Simulation summary

Calculations on trigonal O6 Pt1 Sr1 W1 in P312 with r2SCAN shifted to the HSE06 gap yield a zero-frequency electronic refractive index of 2.18, an ε_inf of 4.75, a refractive index at 589 nm of 2.27, a long-wavelength Δn of 0.241, a birefringence at a wavelength of 589 nm of 0.285 and an Abbe number of 16. Calculations on trigonal Na3 O14 V5 in P31m with r2SCAN shifted to the HSE06 gap yield a zero-frequency electronic refractive index of 2.04, an ε_inf of 4.15, a refractive index at 589 nm of 2.13, a long-wavelength Δn of 0.053, a birefringence at a wavelength of 589 nm of 0.105 and an Abbe number of 14. With r2SCAN+rVV10 shifted to the HSE06 gap, we obtain for rhombohedral La3 Pu1 Rb4 Se8 in R-3m a zero-frequency electronic refractive index of 2.13, an ε_inf of 4.53, a refractive index at 589 nm of 2.22, a long-wavelength Δn of 0.120, a birefringence at a wavelength of 589 nm of 0.152 and an optical absorption edge at 1 μm⁻¹ (direct transitions only) of 2.79 eV. Calculations on tetragonal Ba1 S5 Y2 Zn1 in I4/mcm with r2SCAN shifted to the HSE06 gap yield a zero-frequency electronic refractive index of 2.49, an ε_inf of 6.19, a refractive index at 589 nm of 2.63, a long-wavelength Δn of 0.019, a birefringence at a wavelength of 589 nm of 0.036 and an optical absorption edge at 1 μm⁻¹ (direct transitions only) of 2.91 eV. With r2SCAN+rVV10 shifted to the HSE06 gap, we obtain for hexagonal In1 Te1 in P6₃/mmc a zero-frequency electronic refractive index of 2.97, an ε_inf of 8.82, a refractive index at 589 nm of 3.45, a long-wavelength Δn of 0.126, a birefringence at a wavelength of 589 nm of 0.092 and an optical absorption edge at 1 μm⁻¹ (direct transitions only) of 1.32 eV. With r2SCAN shifted to the HSE06 gap, we obtain for rhombohedral Ba3 Ir1 K1 O6 in R-3c a zero-frequency electronic refractive index of 2.26, an ε_inf of 5.10, a refractive index at 589 nm of 1.76, a long-wavelength Δn of 0.188, a birefringence at a wavelength of 589 nm of 0.354 and an optical absorption edge at 1 μm⁻¹ (direct transitions only) of 1.60 eV. With r2SCAN+rVV10 shifted to the HSE06 gap, we obtain for monoclinic Cl6 Gd1 Sc1 in C2 a zero-frequency electronic refractive index of 1.78, an ε_inf of 3.18, a refractive index at 589 nm of 1.82, a long-wavelength Δn of 0.038, a birefringence at a wavelength of 589 nm of 0.041 and an Abbe number of 33. Calculations on AuSiAs in C2 with r2SCAN shifted to the HSE06 gap yield a zero-frequency electronic refractive index of 4.25, an ε_inf of 18.0, a refractive index at 589 nm of 4.94, a long-wavelength Δn of 1.026, a birefringence at a wavelength of 589 nm of 1.345 and an optical absorption edge at 1 μm⁻¹ (direct transitions only) of 1.16 eV.